First-principles data

MS-PBEl run on TiMo3Se5Te3 in P1, neutral selenium self-interstitial, 24-atom cell finished: density of states within about 0.4 eV of the Fermi level = 0.354 states/eV per atom